gallium selenide (Ga₆Se) in P1̄, no. 2 / r2SCAN / net spin moment: 0.00 μB per atom
PaPt3 in Pm-3m / r2SCAN / net spin moment: 0.25 μB per atom